Calculations on the reaction TiCl4 → TiCl3* + Cl* (dissociative adsorption) on bare GaAs(110) (1.35 nm² cell) with r²SCAN+rVV10 yield a Ti-As distance at the transition state (a bond that the reaction forms) of 2.49 Å, a Cl-Ga distance at the transition state (a bond that the reaction forms) of 2.27 Å, a Ti-Cl distance at the transition state (a bond that the reaction breaks) of 2.99 Å and a lower bound on the transition state's imaginary frequency of 63 cm-1.